Computed values

## AmOBr, two-dimensional (2D) nanosheet, in-plane εxx = εyy = +0.75%
TM results
remark: doubtful
work function: 5.19 eV

## NbS2, two-dimensional (2D) nanosheet, uniaxial strain εyy = +2%, y in-plane and ⊥ shortest lattice vector
PBEsol results
work function: 5.35 eV